DFT results

* Lu1 Na1 O2 (R3̄m): r²SCAN bandgap (r2SCAN, SOC not included) 4.42 eV